Calculated properties

S in R-3
functional: r2SCAN+rVV10
average LO phonon energy: 32 meV
static dielectric constant ε0 in the Fröhlich polaron model: 5.4

NdTeF in P4/nmm
functional: r2SCAN+rVV10
average LO phonon energy: 30 meV
static dielectric constant ε0 in the Fröhlich polaron model: 17.2